| crystal | system | method | mean Bader charge of the largest adsorbed fragment of a molecule [e] |
|---|---|---|---|
| bare Ru(0001) | full inhibitor layer of pinacolborane (bound by HBpin → BC6H12O2* + ½ H2), 1.57 nm² cell, 2.5 molecules per nm² | r2SCAN+rVV10 | -0.17 |